{"compound": "monoclinic Ag4Sn", "space_group": "C2/m", "method": "r2SCAN+SOC", "remark": "doubtful", "density of states within about 0.2 eV of the Fermi energy [states/eV per atom]": 0.246}
{"compound": "RhPd3", "space_group": "Cmmm", "method": "PBEsol+SOC", "density of states within about 0.2 eV of the Fermi energy [states/eV per atom]": 1.843}
{"compound": "tetragonal FePt5", "space_group": "P4/mmm", "method": "DFT-PBEsol", "density of states within about 0.2 eV of the Fermi energy [states/eV per atom]": 1.289, "spin polarisation in the vicinity of the Fermi level [%]": 5.76, "Voigt–Reuss–Hill shear modulus [GPa]": 81.76, "Hill Young's modulus E_H [GPa]": 222.5, "c11 [GPa]": 449.8, "c12 [GPa]": 153.5}
{"compound": "cubic Ir7Hg", "space_group": "Fm-3m", "system": "same cell size and shape as Ir7In", "method": "SG4", "remark": "doubtful", "density of states within about 0.2 eV of the Fermi energy [states/eV per atom]": 1.027}
{"compound": "tetragonal Ag4NpO5", "space_group": "I4/m", "method": "DFT-HSE06", "density of states within about 0.2 eV of the Fermi energy [states/eV per atom]": 0.067}
{"compound": "Hf2W2C3", "space_group": "C2/m", "method": "vdW-DF3-opt1", "density of states within about 0.2 eV of the Fermi energy [states/eV per atom]": 0.410}
{"compound": "hexagonal WC", "system": "[1-100] axis strained uniaxially by +1.2%", "method": "DFT-r2SCAN", "density of states within about 0.2 eV of the Fermi energy [states/eV per atom]": 0.134, "energy relative to the unstrained structure [meV per atom]": 2.923, "uniaxial stress σ (positive in tension) [GPa]": 7.482}
{"compound": "tetragonal HfCr4Al3", "space_group": "P4/mmm", "method": "WC", "density of states within about 0.2 eV of the Fermi energy [states/eV per atom]": 0.617, "spin polarisation in the vicinity of the Fermi level [%]": -24.51, "largest atomic spin magnetic moment [μ_B]": 2.447}
{"compound": "tetragonal La4Al2O", "space_group": "I4/mmm", "method": "HISS", "density of states within about 0.2 eV of the Fermi energy [states/eV per atom]": 0.457}
{"compound": "PdPtNi4B2", "space_group": "Amm2", "system": "+1.6% biaxial strain in the (001) plane", "method": "WC", "density of states within about 0.2 eV of the Fermi energy [states/eV per atom]": 0.685}
{"compound": "La3Au2", "space_group": "R-3c", "method": "DFT-HSE06", "density of states within about 0.2 eV of the Fermi energy [states/eV per atom]": 0.981, "ΔE relative to I4/mmm [meV per atom]": 52.26}
{"compound": "Al5SiTe4", "space_group": "I4/m", "method": "r2SCAN+SOC", "density of states within about 0.2 eV of the Fermi energy [states/eV per atom]": 0.264}
{"compound": "cubic AuPbBi", "space_group": "F-43m", "method": "DFT-HSE06", "density of states within about 0.2 eV of the Fermi energy [states/eV per atom]": 0.301}
{"compound": "orthorhombic Ni2Se", "space_group": "Cmcm", "system": "uniaxial strain ∥ [001]: +2%, transverse dimensions constant", "method": "optB88-vdW", "density of states within about 0.2 eV of the Fermi energy [states/eV per atom]": 1.122}
{"compound": "tetragonal HfZrSn2As2", "space_group": "P4mm", "method": "OFR2", "density of states within about 0.2 eV of the Fermi energy [states/eV per atom]": 0.419}
{"compound": "Ba3Pb2Si2", "space_group": "Immm", "system": "on the lattice of Ba3Ge2Si2", "method": "DFT-r2SCAN", "density of states within about 0.2 eV of the Fermi energy [states/eV per atom]": 0.572}